First-principles data

1. Nb<sub>2</sub>SC MAX phase: GGA-PBE density of states N(E) averaged over approximately E<sub>F</sub> ± 0.4 eV 0.440 states/eV per atom